Simulation summary

Within r2SCAN meta-GGA, tetragonal CuTh2C2 (space group I4/mmm) is found to have a minimum over directions of the r2SCAN phonon-limited resistivity ρ at 300 K of 30.20 micro-ohm cm.
hexagonal InPt2Y (space group P63/mmc) was studied in r2SCAN meta-GGA, where its minimum over directions of the r2SCAN phonon-limited resistivity ρ at 300 K equals 20.54 micro-ohm cm, its ρ_max/ρ_min over crystal directions in r2SCAN equals 1.40, its ρ_ph(77 K) from Ziman's formula with r2SCAN equals 4.53 micro-ohm cm, its r2SCAN relative temperature coefficient of the electron-phonon resistivity, d(ln ρ)/dT, at 300 K equals 0.347 % per K, its Drude mean free time of electrons at 300 K from the r2SCAN functional equals 9.4 fs and its ħω_p (r²SCAN) equals 4.80 eV.
hexagonal TiScB4 (space group P6/mmm) was studied in r2SCAN meta-GGA, where its minimum over directions of the r2SCAN phonon-limited resistivity ρ at 300 K equals 6.76 micro-ohm cm.
Within r2SCAN meta-GGA, YCu4Be (space group P-6m2) is found to have a minimum over directions of the r2SCAN phonon-limited resistivity ρ at 300 K of 12.26 micro-ohm cm.
Within r2SCAN meta-GGA, ScPtSi (space group Pnma) is found to have a minimum over directions of the r2SCAN phonon-limited resistivity ρ at 300 K of 17.88 micro-ohm cm.
orthorhombic V4C3 (space group Cmmm) was studied in r2SCAN meta-GGA, where its minimum over directions of the r2SCAN phonon-limited resistivity ρ at 300 K equals 20.30 micro-ohm cm.
rhombohedral Au6Sr2Ge3 (space group R-3c) was studied in r2SCAN meta-GGA, where its minimum over directions of the r2SCAN phonon-limited resistivity ρ at 300 K equals 80.25 micro-ohm cm, its ρ_max/ρ_min over crystal directions in r2SCAN equals 1.41, its ρ_ph(77 K) from Ziman's formula with r2SCAN equals 23.02 micro-ohm cm, its r2SCAN relative temperature coefficient of the electron-phonon resistivity, d(ln ρ)/dT, at 300 K equals 0.339 % per K, its Drude mean free time of electrons at 300 K from the r2SCAN functional equals 4.2 fs and its ħω_p (r²SCAN) equals 3.42 eV.
monoclinic Tb3Ca2Te6 (space group C2/m) was studied in r2SCAN meta-GGA, where its minimum over directions of the r2SCAN phonon-limited resistivity ρ at 300 K equals 35.94 micro-ohm cm.
tetragonal In4La3Ge (space group I4/mcm) was studied in r2SCAN meta-GGA, where its minimum over directions of the r2SCAN phonon-limited resistivity ρ at 300 K equals 159.90 micro-ohm cm, its ρ_max/ρ_min over crystal directions in r2SCAN equals 1.02, its ρ_ph(77 K) from Ziman's formula with r2SCAN equals 34.33 micro-ohm cm, its r2SCAN relative temperature coefficient of the electron-phonon resistivity, d(ln ρ)/dT, at 300 K equals 0.343 % per K, its Drude mean free time of electrons at 300 K from the r2SCAN functional equals 6.2 fs and its ħω_p (r²SCAN) equals 2.22 eV.
Within r2SCAN meta-GGA, monoclinic Ga3CuSc3 (space group C2/m) is found to have a minimum over directions of the r2SCAN phonon-limited resistivity ρ at 300 K of 44.00 micro-ohm cm.
tetragonal Zr2As3Se (space group P4mm) was studied in r2SCAN meta-GGA, where its minimum over directions of the r2SCAN phonon-limited resistivity ρ at 300 K equals 14.44 micro-ohm cm, its ρ_max/ρ_min over crystal directions in r2SCAN equals 16.54, its ρ_ph(77 K) from Ziman's formula with r2SCAN equals 3.10 micro-ohm cm, its r2SCAN relative temperature coefficient of the electron-phonon resistivity, d(ln ρ)/dT, at 300 K equals 0.364 % per K, its Drude mean free time of electrons at 300 K from the r2SCAN functional equals 10.1 fs and its ħω_p (r²SCAN) equals 4.81 eV.
Within r2SCAN meta-GGA, tetragonal Ba5TlI4 (space group I4/m) is found to have a minimum over directions of the r2SCAN phonon-limited resistivity ρ at 300 K of 72.21 micro-ohm cm.
orthorhombic BiZr (space group Cmcm) was studied in r2SCAN meta-GGA, where its minimum over directions of the r2SCAN phonon-limited resistivity ρ at 300 K equals 85.56 micro-ohm cm, its ρ_max/ρ_min over crystal directions in r2SCAN equals 1.64, its ρ_ph(77 K) from Ziman's formula with r2SCAN equals 21.34 micro-ohm cm, its r2SCAN relative temperature coefficient of the electron-phonon resistivity, d(ln ρ)/dT, at 300 K equals 0.351 % per K, its Drude mean free time of electrons at 300 K from the r2SCAN functional equals 9.4 fs and its ħω_p (r²SCAN) equals 2.13 eV.
Within r2SCAN meta-GGA, Ca2PtIn8 (space group P4/mmm) is found to have a minimum over directions of the r2SCAN phonon-limited resistivity ρ at 300 K of 18.55 micro-ohm cm.
Within r2SCAN meta-GGA, rock-salt LaSe (space group Fm-3m) is found to have a minimum over directions of the r2SCAN phonon-limited resistivity ρ at 300 K of 22.10 micro-ohm cm, a ρ_max/ρ_min over crystal directions in r2SCAN of 1.00, a ρ_ph(77 K) from Ziman's formula with r2SCAN of 4.44 micro-ohm cm, a r2SCAN relative temperature coefficient of the electron-phonon resistivity, d(ln ρ)/dT, at 300 K of 0.346 % per K, a Drude mean free time of electrons at 300 K from the r2SCAN functional of 7.4 fs and a ħω_p (r²SCAN) of 5.46 eV.
orthorhombic ordered W0.5Mo0.5 (space group Cmmm) was studied in r2SCAN meta-GGA, where its minimum over directions of the r2SCAN phonon-limited resistivity ρ at 300 K equals 5.29 micro-ohm cm.
Within r2SCAN meta-GGA, rhombohedral ZrY8N6 (space group R-3) is found to have a minimum over directions of the r2SCAN phonon-limited resistivity ρ at 300 K of 27.25 micro-ohm cm.
Within r2SCAN meta-GGA, rhombohedral La3BaSe4 (space group R-3m) is found to have a minimum over directions of the r2SCAN phonon-limited resistivity ρ at 300 K of 33.08 micro-ohm cm.
Within r2SCAN meta-GGA, L12 Ag3Mg is found to have a minimum over directions of the r2SCAN phonon-limited resistivity ρ at 300 K of 3.02 micro-ohm cm.
hexagonal PdScGe (space group P-62m) was studied in r2SCAN meta-GGA, where its minimum over directions of the r2SCAN phonon-limited resistivity ρ at 300 K equals 31.65 micro-ohm cm, its ρ_max/ρ_min over crystal directions in r2SCAN equals 2.17, its ρ_ph(77 K) from Ziman's formula with r2SCAN equals 8.94 micro-ohm cm, its r2SCAN relative temperature coefficient of the electron-phonon resistivity, d(ln ρ)/dT, at 300 K equals 0.354 % per K, its Drude mean free time of electrons at 300 K from the r2SCAN functional equals 7.0 fs and its ħω_p (r²SCAN) equals 3.75 eV.
orthorhombic Sc3As2Se (space group Immm) was studied in r2SCAN meta-GGA, where its minimum over directions of the r2SCAN phonon-limited resistivity ρ at 300 K equals 16.37 micro-ohm cm, its ρ_max/ρ_min over crystal directions in r2SCAN equals 1.07, its ρ_ph(77 K) from Ziman's formula with r2SCAN equals 1.80 micro-ohm cm, its r2SCAN relative temperature coefficient of the electron-phonon resistivity, d(ln ρ)/dT, at 300 K equals 0.383 % per K, its Drude mean free time of electrons at 300 K from the r2SCAN functional equals 17.0 fs and its ħω_p (r²SCAN) equals 4.13 eV.
Within r2SCAN meta-GGA, trigonal Mg5NdSb4 (space group P-3m1) is found to have a minimum over directions of the r2SCAN phonon-limited resistivity ρ at 300 K of 40.53 micro-ohm cm.
Within r2SCAN meta-GGA, tetragonal Cu4YP2 (space group P42/mnm) is found to have a minimum over directions of the r2SCAN phonon-limited resistivity ρ at 300 K of 16.16 micro-ohm cm.
rocksalt TaC (space group Fm-3m) was studied in r2SCAN meta-GGA, where its minimum over directions of the r2SCAN phonon-limited resistivity ρ at 300 K equals 19.23 micro-ohm cm.